Task: estimate the RPBE result for Cu(100)-supported Au6 cluster (lowest-lying isomer found, unreacted with the support) (remark: the same calculation in r2SCAN+rVV10 missed its lab check; a larger cell may hold a lower, longer shape).
Answer: binding energy per atom against isolated adatoms (positive if bound) 0.02 eV, energy to detach one atom as an isolated adatom -0.11 eV, energy per atom relative to the bulk metal -0.23 eV, binding energy per atom against free atoms (positive if bound) 2.68 eV, energy to split into adsorbed clusters of 4 and 2 atoms -0.06 eV and energy to split into adsorbed clusters of 3 and 3 atoms -0.22 eV

Q: What does HSE06+D3(BJ)//r²SCAN+rVV10 give for Ta2 cluster adsorbed on Si(111) with 1 ML H (H to top Si atom ratio of 1:1) (lowest-energy structure found, surface reactions included) (remark: the same calculation in r2SCAN+rVV10 missed its lab check; it reacts with the surface, and a lower structure may well be missing)?
A: The binding energy per atom against isolated adatoms (positive if bound) is 0.80 eV and the binding energy per atom against free atoms (positive if bound) is 5.44 eV.